## R-3c Ti2O3(0001) on P63/mmc Li3P(10-10)
r²SCAN+rVV10 results
shortest interfacial contact distance: 1.90 Å
interfacial dipole energy: 1.81 eV

## tetragonal AlInP2(112) [zincblende (110)]/tetragonal HgCdTe2(100) [zincblende (110)] interface
r²SCAN+rVV10 with HSE06 band edges results
valence-band edge of AlInP2 above that of HgCdTe2: -0.39 eV
conduction-band edge of AlInP2 above that of HgCdTe2: 1.36 eV